Simulation summary

When a neutral In vacancy (4-fold site) in In2AlN2As (space group P3m1) (24-atom cell, from the pure elements) is calculated with r2SCAN meta-GGA, the formation energy is 5.46 eV.